Calculated properties

Within DFT-r2SCAN, RhAu<sub>2</sub>Zn<sub>5</sub> (space group I4/mmm) is found to have a g(E<sub>F</sub>) of 0.25 per eV per atom. Within DFT-r2SCAN, Ni5ZnSb (space group P4/mmm) is found to have a g(E<sub>F</sub>) of 0.62 per eV per atom. Ti<sub>2</sub>VSbN (space group Cmcm) was studied in DFT-r2SCAN, where its g(E<sub>F</sub>) equals 0.55 per eV per atom. Rh2CrSi (space group I4/mmm) was studied in DFT-r2SCAN, where its g(E<sub>F</sub>) equals 0.38 per eV per atom.